Calculated properties

Q: What does optB86b-vdW on r²SCAN geometries give for Hf dissolved in tungsten silicide (WSi2) in I4/mmm, #139 (chemical potentials bounded by the elemental phases or spontaneous vacancy formation, competing compounds not considered) (remark: the same calculation in r2SCAN missed its lab check; may not be converged with the cell's size; this route is in doubt)?
A: The equilibrium activation energy for diffusion by the W vacancy mechanism, relative to its most stable site (W-rich limit) is 9.34 eV and the Si-rich equilibrium activation enthalpy of diffusion via V_W, with its most stable site as the zero of energy is 8.42 eV.